Within r2SCAN+rVV10, AgSbTe<sub>2</sub> [I-42d] is found to have a crystallographic density D<sub>x</sub> of 7.52 g cm⁻³, an atomization energy per atom of 2.66 eV/atom and a total density of states (TDOS) at E<sub>F</sub> of 0.413 per eV per atom. In the lab, AgSbTe2 (Fm-3m) shows a density of 7.12 g/cm³ (X-ray density).

Tm(OH)3 [Cc] was studied in optB86b-vdW, where its mean atomic volume equals 9.4 Å^3/atom.

Be<sub>3</sub>As<sub>2</sub> [I-42d] was studied in BEEF-vdW, where its net magnetic moment μ equals 0.00 μ_B/atom.

Within r2SCAN, RbLiO<sub>4</sub> [I-42d] is found to have a mean atomic volume of 14.6 Å^3/atom.

Within r2SCAN, RuScMg<sub>2</sub>O<sub>6</sub> [Pc] is found to have a mean atomic volume of 10.7 Å^3/atom.

Within r2SCAN+rVV10, MnLa<sub>3</sub>Sb<sub>5</sub> [P6<sub>3</sub>/mcm] is found to have a calculated E<sub>g</sub> of 0.00 eV.

PtLi<sub>2</sub>O<sub>2</sub> [Immm] was studied in HSE06, where its calculated minimum vertical gap between the valence and conduction bands equals 3.80 eV and its crystallographic density D<sub>x</sub> equals 7.69 g cm⁻³.

Within r2SCAN+U, CoCu<sub>2</sub>O<sub>3</sub> [Pmmn] is found to have a crystallographic density D<sub>x</sub> of 6.39 g cm⁻³.

Within r2SCAN+rVV10, CrBa<sub>2</sub>P<sub>2</sub> [Ibam] is found to have a crystallographic density D<sub>x</sub> of 4.58 g cm⁻³, an atomization energy per atom of 4.04 eV/atom and a total density of states (TDOS) at E<sub>F</sub> of 0.533 per eV per atom.

GaPtTi [P6<sub>3</sub>/mmc] was studied in r2SCAN, where its crystallographic density D<sub>x</sub> equals 11.33 g cm⁻³, its energy relative to the most stable decomposition products equals 17 meV per atom, its atomization energy per atom equals 5.29 eV/atom and its total density of states (TDOS) at E<sub>F</sub> equals 0.43 per eV per atom.

PdFe<sub>6</sub>LiN<sub>2</sub> [Cm] was studied in r2SCAN, where its mean atomic volume equals 11.1 Å^3/atom.

Within HSE06, Ag<sub>2</sub>BaGeS<sub>4</sub> [I-42m] is found to have a calculated minimum vertical gap between the valence and conduction bands of 2.23 eV, a crystallographic density D<sub>x</sub> of 4.80 g cm⁻³ and an energy relative to the most stable decomposition products of -44 meV per atom. Experiment gives it a density of 4.93 g/cm³ (tetragonal, calculated from X-ray cell).

Within r2SCAN, YFeNi [Imma] is found to have a net magnetic moment μ of 0.78 μ_B/atom.

Within PBE, CuPt<sub>2</sub>Mg [P4/mmm] is found to have an occupied Cu d-band center of -2.15 eV.

Within r2SCAN, Mo<sub>13</sub>Ba<sub>4</sub>O<sub>14</sub>N<sub>7</sub> [P4/mmm] is found to have a net magnetic moment μ of 0.01 μ_B/atom.

Within r2SCAN+rVV10, Tl2Al4Te9 [P4/m] is found to have a mean atomic volume of 31.7 Å^3/atom.

Within LDA against the same mixture, Cu<sub>3</sub>CsSe<sub>2</sub> [P-3m1] (compare: mixture) is found to have an E(compound) − E(competing-phase mixture) in DFT-LDA of 110 meV per atom.

Within r2SCAN+rVV10, WTa<sub>3</sub>Se<sub>4</sub>S<sub>4</sub> [R3m] is found to have a mean atomic volume of 20.6 Å^3/atom.

Within HSE06, PbBaRaTeO<sub>6</sub> [I-4] is found to have a net magnetic moment μ of 0.00 μ_B/atom.

Within r2SCAN, TaTl<sub>3</sub>S<sub>4</sub> [P-43n] (spin-paired calculation) is found to have a calculated E<sub>g</sub> of 1.53 eV. In experiments on TaTl3S4 (I-43m), the band gap is 2.6 eV.

Cr<sub>2</sub>Li<sub>5</sub>H<sub>13</sub> [P1] was studied in r2SCAN, where its calculated minimum vertical gap between the valence and conduction bands equals 1.12 eV.

Within HSE06, BaGa2SnSe6 [P1] is found to have a calculated minimum vertical gap between the valence and conduction bands of 2.52 eV. As measured, BaGa2SnSe6 (trigonal, R3) has a band gap of 1.95 eV.

Within BEEF-vdW, Zr<sub>2</sub>CAs [P6<sub>3</sub>/mmc] (compare: mixture) is found to have a DFT formation energy E<sub>form</sub> (BEEF-vdW) of -0.959 eV/atom, a BEEF-vdW ensemble spread in E<sub>form</sub> of 0.176 eV/atom, an ensemble uncertainty of the reaction energy for formation from the competing phases of 17 meV per atom and a fraction of the ensemble in which it is lower in energy than the mixture of competing phases of 15 %.

WB<sub>4</sub> [P6<sub>3</sub>/mmc] was studied in r2SCAN, where its crystallographic density D<sub>x</sub> equals 9.13 g cm⁻³, its atomization energy per atom equals 6.79 eV/atom and its total density of states (TDOS) at E<sub>F</sub> equals 0.09 per eV per atom.

Within r2SCAN, Co<sub>4</sub>Fe<sub>2</sub>ZrP<sub>4</sub> [Amm2] is found to have a modulus of rigidity of 118.5 GPa and a Young's modulus (Y) of 294 GPa.

Fe<sub>3</sub>Cu<sub>2</sub>O<sub>5</sub> [C2/m] was studied in r2SCAN+U, where its crystallographic density D<sub>x</sub> equals 5.57 g cm⁻³, its energy relative to the most stable decomposition products equals 91 meV per atom and its total density of states (TDOS) at E<sub>F</sub> equals 0.18 per eV per atom.

LuLi<sub>2</sub>AsS [P3m1] was studied in r2SCAN, where its net magnetic moment μ equals 0.00 μ_B/atom.

Within r2SCAN, Li2AuF6 [C2/m] is found to have a calculated minimum vertical gap between the valence and conduction bands of 1.16 eV.

VPbTlO<sub>4</sub> [Ama2] was studied in r2SCAN, where its mean atomic volume equals 18.4 Å^3/atom.

Within r2SCAN, hexagonal Laves phase Be<sub>2</sub>V (spin-paired calculation) is found to have a mean atomic volume of 9.6 Å^3/atom.

NiK<sub>5</sub>Ge<sub>2</sub>O<sub>8</sub> [P-1] was studied in r2SCAN+U, where its formation energy equals -1.76 eV/atom.

Within an optimally tuned hybrid, AlN<sub>9</sub> [R-3] is found to have a calculated E<sub>g</sub> of 6.94 eV.